DFT results

| Compound | Space group | Method | Result |
|---|---|---|---|
| hexagonal HfAs | P6<sub>3</sub>/mmc, #194 | r²SCAN+rVV10 | net magnetic moment 0.00 μB per atom |
| tetragonal Li<sub>3</sub>SrCuN<sub>2</sub> | I4<sub>1</sub>md, #109 | Boltzmann equation in r²SCAN | share of the lattice thermal conductivity that is tunnelling between modes at 300 K by the Boltzmann equation in r2SCAN 9 %; mean lattice thermal conductivity at 300 K by the Boltzmann equation in r2SCAN 7.31 W/(m K); ratio of the lattice thermal conductivity in r2SCAN at 300 K in the best direction to that in the worst 3.7; lattice thermal conductivity in r2SCAN at 300 K in the worst direction 2.63 W/(m K); mean width of the phonons, as a share of their frequency, in r2SCAN at 300 K 2.1 % |
| tetragonal AgGa<sub>3</sub>As<sub>2</sub>Se<sub>2</sub> | P-4m2, #115 | r²SCAN+rVV10 | calculated band gap 0.47 eV |
| rhombohedral Hf<sub>2</sub>Se | R3m, #160 | DFT-r2SCAN | formation energy -0.87 eV per atom |